Within optB86b-vdW, CuGeF4 (space group C2/c) (at 3 GPa) is found to have a largest atomic spin magnetic moment of 0.683 Bohr magnetons.

ordered Rb0.5K0.5CuC2 (space group P-4m2, No. 115) (at 6 GPa) was studied in MGGAC, where its electron band mass equals 0.29 m_e.

ordered Sn0.5Ge0.5Te (space group R-3m, No. 166) was studied in LC-ωPBE, where its computed minimum direct band gap equals 4.071 eV.

Mo8Cr (space group I4/mmm, No. 139) (+2% biaxial strain in the (001) plane) was studied in HSE12s, where its near-Fermi-level density of states (DOS, window half-width ≈ 0.2 eV) equals 0.465 states/eV per atom.

Within AM05, La2FeScSe6 (space group Fm-3m) (at 3 GPa) is found to have a magnetization M of 0.09 μ_B/atom.

Within LAK, ZrTaN2 (space group Pmma, No. 51) (remark: doubtful: it includes the strain energy of another functional's geometry) is found to have a formation energy of -1.39 eV per atom.

Within AM05, In7P2As4Sb (space group R3m, No. 160) (at 2 GPa) is found to have a computed band gap of 0.00 eV.

Within DFT-r2SCAN, AgNi2AsO6 (space group R3, No. 146) (spins alternating (10-11) planes) is found to have an average volume per atom of 10.3 A^3/atom.